DFT results

amorphous SiO₂ film surface with an areal OH density of 4.1/nm², reaction Mo(MeCp)(CO)2(NO) → Mo(MeCp)(CO)(NO)* + CO (Mo(MeCp)(CO)2(NO) = dicarbonyl(methylcyclopentadienyl)(nitrosyl)molybdenum) at a full inhibitor layer of acetic acid (bound by AcOH + OH* → C2H3O2* + H2O; 3.4 per nm²), less one molecule per cell,, cell footprint 1.45 nm² by r2SCAN+rVV10 (remark: an unconfirmed saddle; one patch of a glass that a learned potential made; the slab has a lower form) -> length of the reacting Mo–O bond in the transition-state structure 2.68 Å, length of the reacting Mo–C bond in the transition-state structure 2.72 Å